Computed values

Compound; Symmetry; Theory; Energy separation ΔE to the next valence band [eV]
BaI2·2H2O; C2/c; r²SCAN; 0.12
C2H8Br3CdN; P21/c; r2SCAN+rVV10; 0.00
Pb2CdMgCs4; C2/m; r²SCAN; 0.12
C4H7AsO2S2; Fdd2; r2SCAN+rVV10; 0.00
Au2AgKF8; I-4; r²SCAN; 0.20
ZrHoLiS4; Imma; r²SCAN; 0.03
BaTeO3; Pnma; r²SCAN; 0.09
C13H10Cl2N2O; C2/c; r2SCAN+rVV10; 0.00
Ba5P2O2; Fmmm; r2SCAN+rVV10; 0.05
β-SnCsI3; -; r2SCAN+rVV10; 1.40
C28H20Br2HgN8O2; P-1; r2SCAN+rVV10; 0.02
In2SeS; R3m; r2SCAN+rVV10; 1.16
AgSr2As; Fm-3m; r2SCAN+rVV10; 1.76
Cs6PoO6; R-3; r²SCAN; 0.00
Sr2(PO4)I; P21/c; r²SCAN; 0.00
CuCs2SbCl6; Fm-3m; r2SCAN+rVV10; 0.51